Computed values

Within r2SCAN meta-GGA, Co2Pt8Be7Ga3 (P4/mmm) is found to have a V/N of 11.7 Å^3/atom.
Within r2SCAN meta-GGA, hexagonal YPO4 is found to have a shear modulus of 62 GPa and a Young's modulus E of 157 GPa.
Within HSE06 hybrid DFT, Rh2WO6 (P4_2/mnm, #136) is found to have a theoretical energy band gap of 1.21 eV.
Within HSE06 hybrid DFT, Sr2V3O9 (Cc, #9) is found to have a V/N of 13.3 Å^3/atom.
SrTi3Au5 (Pmma) was studied in r2SCAN meta-GGA, where its net magnetization equals 0.00 μB per atom.
Sc4Mg3Ag3 (P4/mmm, #123) was studied in r2SCAN meta-GGA (remark: the magnetic order is undecided), where its largest local moment equals 0.46 μ_B, its saturation magnetic polarisation Js equals 0.00 T, its magnitude of the spin polarisation P at the Fermi energy equals 0.00 % and its magnetic energy difference ΔE = E_other − EFM (lowest-energy other order) equals -2 meV per magnetic atom.
Within r²SCAN+U, LaV3O6 (P4_2/n, #86) is found to have a formation energy of -2.83 eV/atom.
Li2Sc4HfV2N8 (P3m1, #156) was studied in r2SCAN meta-GGA, where its density equals 5.56 g/cc, its energy relative to competing phases equals 81 meV atom⁻¹, its cohesive energy equals 5.99 eV/atom and its total density of states (TDOS) at EF equals 0.19 per eV per atom.
A (100) slab of FeF3 (P2_1/m, #11) was studied in r²SCAN+U (remark: may be polar), where its E_surf equals 1.28 J/m2.
Within r2SCAN meta-GGA, MgCdZn2O4 (I-42m) is found to have a formation energy of -1.81 eV/atom.
AlNbIrTe5 (C2/m, #12) was studied in r²SCAN+rVV10, where its net magnetization equals 0.00 μB per atom.
TiSe2 (P-31m, #162) was studied in r²SCAN+rVV10, where its density equals 5.27 g/cc, its energy relative to competing phases equals 142 meV atom⁻¹, its cohesive energy equals 4.60 eV/atom and its total density of states (TDOS) at EF equals 0.07 per eV per atom. In the lab, TiSe2 (P-3m1) shows a cohesive energy of 4.49 eV per atom (heats of formation). In the lab, TiSe2 (hexagonal, P-3m1) shows a density of 5.26 g/cm³.